Calculated properties

When the Cu_3 cluster on OH/H-terminated Si(100)-(2×1) (one OH and one H per dimer, all OH on the same side of the dimer row) (lowest-energy geometry found, no chemical reaction with the support) is calculated with rev-vdW-DF2 (remark: the same calculation in r2SCAN+rVV10 missed its lab check; an atom lies within the surface; rests on an intact structure that is metastable against reacting with the surface; the flat form isn't level), the formation energy per metal atom (reference: bulk metal) is 1.34 eV and the binding energy per atom relative to free atoms (positive = bound) is 2.26 eV.
When a cluster of 4 molybdenum atoms on the (101) face of α-cristobalite SiO2 bearing 4.9 silicon-bound CH3 groups per square nanometer (lowest-energy geometry found, no chemical reaction with the support) is calculated with r2SCAN+rVV10 (remark: this method missed its lab check), the formation energy per metal atom (reference: bulk metal) is 3.77 eV and the binding energy per atom relative to free atoms (positive = bound) is 2.22 eV.
We ran r2SCAN+rVV10 on a cluster of 2 Pd atoms on TiN(111) where the next N layer is replaced in full by NH (lowest-energy geometry found, no chemical reaction with the support) (remark: this method missed its lab check; this method wrongly makes the bulk metal magnetic; an idealized termination; the flat form isn't level) and found that its formation energy per metal atom (reference: bulk metal) is 2.67 eV.